Calculated properties

RaBaCu4As4 (Cmmm), wavelength: 633, thickness: 10 | PBEsol, from the optical spectrum | intraband plasma energy ħω_p: 4.28 eV
monoclinic AlMgLiSe$_{3}$ (No. 8) | HSE06 | calculated electronic band gap: 3.11 eV
scheelite-type erbium orthovanadate | r2SCAN | electronic part of the relative permittivity (ε$_{el}$): 4.67 | minimum optical phonon frequency at q = 0: 117 cm^-1 | maximum zone-center phonon frequency with LO-TO splitting: 919 cm^-1 | average polar-mode frequency ⟨ω⟩: 202 cm^-1
K2NaB3F12 (C2) | a learned potential, on a structure that the potential relaxed and DFT didn't | volume after relaxation with a machine-learning interatomic potential instead of DFT: 15.63 Å³/atom | energy of formation ΔE$_{f}$ from a machine-learned interatomic potential at the geometry optimized with that potential rather than DFT: -3.228 eV atom⁻¹ | ΔE$_{MLIP}$ vs. competing phases (MLIP-relaxed, not DFT-relaxed): 32 meV per atom